First-principles data

| Formula | Symmetry | Theory | Mean hole mass [mₑ] |
|---|---|---|---|
| Mg₂Ca₂As₂O | I4/mmm, tetragonal | r²SCAN, averaged at 300 K, over all directions | 0.57 |
| Mg2CdO3 | Immm | r²SCAN+rVV10, averaged at 300 K | 1.38 |
| In₂Ba₂Se₅ | Pbca, orthorhombic | r²SCAN+rVV10, without spin-orbit coupling, averaged at 300 K, over all directions | 0.99 |
| PbAs₂O₆ | P3̄1m, trigonal | r²SCAN, averaged at 300 K, over all directions | 0.65 |
| zinc-blende BePo | F-43m | r²SCAN, averaged at 300 K, over all directions | 0.37 |
| Ga₂₇As₂₅N₂ | P1, triclinic | r²SCAN, averaged at 300 K, over all directions | 0.34 |
| MgHfN2 | I41/amd | r²SCAN, without spin-orbit coupling, averaged at 300 K, over all directions | 0.64 |
| GaIn₃O₆ | R3̄, rhombohedral | r²SCAN+rVV10, averaged at 300 K | 3.21 |
| ZrSrF₆ | Cmme, orthorhombic | r²SCAN+rVV10, averaged at 300 K | 4.00 |
| SnLi₂GeS₄ | I4̄2m, tetragonal | r²SCAN, averaged at 300 K, over all directions | 0.68 |
| PbSi₃O₈ | P3₂21, trigonal | r²SCAN, averaged at 300 K, over all directions | 6.83 |
| TcSrN₃ | C2/c, monoclinic | r²SCAN, averaged at 300 K, over all directions | 4.16 |